PBE run on SrMg (space group Pm-3m), on the lattice of SrHg finished: mean density of states in a window of roughly ±0.2 eV centred on E_F = 0.808 states/eV per atom, average Fermi velocity = 4.782 10⁵ m/s, Voigt–Reuss–Hill shear modulus = 14.86 GPa, Young's modulus (Voigt–Reuss–Hill average) = 38.32 GPa, elastic stiffness constant C11 = 38.86 GPa, elastic stiffness constant C12 = 26.14 GPa
PBEsol run on rubidium magnesium fluoride (space group No. 221), on the lattice of KMgF3 finished: B_0 = 92 GPa
r2SCAN run on TaW₅N₆ (space group No. 12) (remark: doubtful: it includes the strain energy of another functional's geometry) finished: formation enthalpy = -0.4 eV atom⁻¹
SevenNet-0 (machine-learned potential) run on K₃LiCr₂O₈ (space group No. 164) finished: B_0 = 32 GPa
LDA run on MgMn₂Se₄ (space group No. 227), on the lattice of MgMn2S4 finished: net magnetic moment μ = 0.6 μB per atom
HSE06@PBE run on Sn2HfGeAs4 (space group Cm) finished: calculated band gap E_g = 0.7 eV
HSE06@PBE run on Na₇LiB₄O₁₀ (space group No. 1), +1% biaxial strain in the (001) plane finished: calculated smallest direct gap = 5.387 eV
MS2 run on half-Heusler ZrPdSn finished: B_0 = 132 GPa
PBEsol run on MgZn₅O₆ (space group No. 156), -1% biaxial strain in the (0001) plane finished: relative change in the (0001) interplanar spacing = 1.028 %
PBE run on Sr₂TiSnO₆ (space group No. 124) finished: ΔE vs. I4/m order = 7.761 meV per atom
PBE run on AlNi (space group No. 166), +4.5% biaxial strain in the (0001) plane, other dimensions held finished: calculated band gap E_g = 0.0 eV [measured: unstrained AlNi (CsCl structure, Pm-3m): band gap 0 eV (metallic, no gap)]
PBEsol run on 3C-aluminum nitride finished: Voigt–Reuss–Hill shear modulus = 119.0 GPa, Young's modulus (Voigt–Reuss–Hill average) = 298.3 GPa, elastic stiffness constant C11 = 287.5 GPa, elastic stiffness constant C12 = 158.6 GPa, elastic stiffness constant C44 = 179.3 GPa [measured: AlN (P63mc): shear modulus 137 GPa (ceramic, 298 K, hot-pressed); AlN (phase not stated): Young's modulus 320 GPa (298 K, sintered engineering ceramic, bending)]
PBE run on NiCoAl2 (space group R3m) finished: directionally averaged resistivity–mean free path product = 9.059 10⁻¹⁶ Ω m², in-plane ρλ product = 8.489 10⁻¹⁶ Ω m², ρλ along the c-axis = 10.47 10⁻¹⁶ Ω m²
MACE-MPA-0 (machine-learned potential) run on Hg₂NaAlAs₂ (space group No. 72) finished: softest optical mode frequency at q = 0 (negative if unstable) = -32.66 1/cm
LDA run on WMoS4 (space group P-6m2), -1% biaxial strain in the (0001) plane finished: calculated smallest direct gap = 1.735 eV [measured: unstrained Mo0.5W0.5S2 (alloy, P63/mmc): smallest direct gap 1.86 eV (300 K, A exciton transition energy, exciton binding not added)]
PBE run on In₂GaAlO₆ (space group No. 187) finished: calculated smallest direct gap = 2.195 eV
HSE06@PBE run on Ba₂LaNbO₆ (space group No. 12), +1.5% uniaxial strain along [001] finished: calculated band gap E_g = 5.0 eV
PBE run on Hf2CN (space group P4/mmm) finished: mass per unit volume = 13.07 g/cm3, mean nearest-neighbor separation = 2.300 Å, unit cell dimension a = 3.252 Å, length of lattice vector c = 4.601 Å, average of the 6 shortest interatomic distances from the Hf site = 2.300 Å
TPSS run on ordered Zr₀.₅Ti₀.₅Si₂ (space group No. 12), -1% biaxial strain in the (010) plane finished: calculated band gap E_g = 0.0 eV
PBEsol run on Mn₂GeMoO₇ (space group No. 8), -3% biaxial strain in the (001) plane finished: volume = 12 Å³/atom
PET-OMAD-S (machine-learned potential) run on InAl₅N₆ (space group No. 8), -0.5% uniaxial strain along [100] finished: energy difference ΔE with respect to the unstrained lattice = 0.230 meV per atom, stress along the uniaxial loading direction (positive for tension) = -1.310 GPa
MACE-MPA-0 (machine-learned potential) run on 4H-germanium carbide (space group No. 186), +2% biaxial strain in the (0001) plane finished: energy difference ΔE with respect to the unstrained lattice = 13.39 meV per atom, mean in-plane stress (negative in compression) = 8.480 GPa
PET-OMat-S (machine-learned potential) run on AgNi₂Al₃ (space group No. 10) finished: Voigt–Reuss–Hill shear modulus = 50.93 GPa, Young's modulus (Voigt–Reuss–Hill average) = 134.8 GPa, Poisson's ratio (Voigt–Reuss–Hill average) = 0.324, v_L (polycrystal) = 5.619 km/s, transverse sound velocity v_t of the polycrystalline aggregate = 2.868 km/s, Debye temperature from elastic constants = 399.9 K
PBEsol run on TaSiC₂ (space group No. 156) finished: volume = 12 Å³/atom